First-principles data

Q: What does HSE06 give for CaMg2H6 [P4/mmm] (using the SrMg2H6 cell parameters) (remark: without LO-TO splitting)?
A: The highest phonon wavenumber at q = 0 (without LO–TO splitting) is 1586 cm^-1.

Task: estimate the HSE06 result for In4AlP3Sb2 [Imm2] (P = 8 GPa) (remark: without LO-TO splitting).
Answer: highest phonon wavenumber at q = 0 (without LO–TO splitting) 435 cm^-1

Q: What does SOGGA11 give for TiCu2Ga [F-43m] (remark: without LO-TO splitting)?
A: The highest phonon wavenumber at q = 0 (without LO–TO splitting) is 252 cm^-1.

Q: What does HSE06 give for Ta2CSn [R-3m] (remark: without LO-TO splitting)?
A: The highest phonon wavenumber at q = 0 (without LO–TO splitting) is 701 cm^-1.

Task: estimate the r2SCAN result for Ca2LaNbO6 [R3] (ε_biax = -2% in the (0001) plane) (remark: without LO-TO splitting).
Answer: highest phonon wavenumber at q = 0 (without LO–TO splitting) 737 cm^-1

Task: estimate the PBEsol result for MgNi2Ga [P4/mmm] (using the MgPd2Ga cell parameters) (remark: without LO-TO splitting).
Answer: highest phonon wavenumber at q = 0 (without LO–TO splitting) 269 cm^-1

Q: What does r2SCAN give for Ga4PAs2Sb [I-4] (-3% strain along [110], no Poisson relaxation) (remark: without LO-TO splitting)?
A: The highest phonon wavenumber at q = 0 (without LO–TO splitting) is 357 cm^-1.

Task: estimate the PBEsol result for Ga4As3Bi [P-43m] (remark: without LO-TO splitting).
Answer: highest phonon wavenumber at q = 0 (without LO–TO splitting) 242 cm^-1